Si dangling bond (backed by three C) with added O near the interface of nitrided SiO2 on the polar faces of 4H-SiC, interface 1 of nitrided SiO2 on Si-face 4H-SiC (0001), 0.7 Å into the 4H-SiC
functional: hybrid DFT (HSE06)
remark: one site in one model; the site was built around H, so may be tight; a lower structure may be missing; the passivant also bonds to other atoms; not checked against measurements
defect passivation energy (products minus reactants) for a molecular O2 reservoir, with E_F midway between the VBM and CBM of 4H-SiC: -3.89 eV
passivation reaction energy (negative if exothermic) from H2O, releasing H2 (Fermi level at mid-gap of 4H-SiC): -1.28 eV

nitrogen vacancy with an added oxygen atom near the interface of SiO2 deposited on the polar faces of GaN, distance from interface 2 5.9 Å, within GaN, (000-1) N-face in contact with SiO2
functional: hybrid DFT (HSE06)
remark: one site in one model; not checked against measurements
defect passivation energy with a reservoir of O2 molecules and a mid-gap Fermi level in GaN (negative for an exothermic reaction): -5.15 eV
passivation reaction energy (negative if exothermic) from H2O, releasing H2 (Fermi level at mid-gap of GaN): -2.54 eV